We ran r2SCAN on HSE06 geometries on a defect pair of a Ge-for-Zr substitution and a Ge-for-Zr substitution (Ge_Zr–Ge_Zr) in m-ZrO2 (charge +1, spin 1/2, about Ci symmetry, nucleus: Zr with 7 O at 2.05 to 2.30 Å, 4.52 Å from the atom with the most spin, mean of 2 alike) and found that its quadrupole coupling eQVzz/h of ⁹¹Zr is -26.7 MHz and its net spin on the atom (in its Voronoi cell) is 0.000 electrons.
When a defect pair of a Si-for-Hf substitution and a N-for-O substitution (Si_Hf–N_O) in HfZrO4 (space group No. 7) (polar orthorhombic phase, Hf and Zr in alternate (001) planes, charge +2, spin 1/2, on the O site with 2 Hf and 2 Zr at a mean 2.19 Å, about C1 symmetry, nucleus: Zr with 6 O at 2.00 to 2.17 Å and 1 N at 2.39 Å, 2.39 Å from the atom with the most spin) is calculated with PBEsol on HSE06 geometries, the quadrupole coupling eQVzz/h of ⁹¹Zr is 34.0 MHz and the net spin on the atom (in its Voronoi cell) is -0.003 electrons.